Computed values

hydroxylated α-cristobalite SiO₂(101) (single silanols, 4.9 OH/nm²), band of the scissor of NH2 bonded to Hf (one mode per cell) at the reacting site after the step O-HfI3* + NH3 → O-HfI2(NH2)* + HI (earlier: HfI4 binds at O-H and loses I as HI), 1.6 nm² cell by DFT (PBEsol) (remark: not checked against measurements; another conformer than in r2SCAN+rVV10; the product may have lower forms; rough, from few k-points) => infrared intensity (per cell, summed over both in-plane directions) 60 km/mol